formula; symmetry; theory; shear modulus [GPa]; elastic modulus [GPa]
Sn2Se3; P21/m; r2SCAN+rVV10; 16; 40